DFT results

crystal; symmetry; method; remark; magnetic moment [μB per atom]
tetragonal Li2GeF6 (lithium hexafluorogermanate); No. 136; r2SCAN0; -; 0.0
HfSnSi4O12; C2/c; r2SCAN meta-GGA; -; 0.0
orthorhombic strontium calcium cadmium oxide SrCa2CdO4; No. 65; HSEsol; -; 0.0
double perovskite MgO6Sm2Ti; -; r2SCAN+U; 4f moments left out; 0.0